compound & symmetry & system & functional & ε$_{zz}$ (z normal to the (001) plane) [%] \\
\hline
Sc3AlN4 & I4/mmm & +0.5% biaxial strain in the (001) plane & PBEsol & -0.289 \\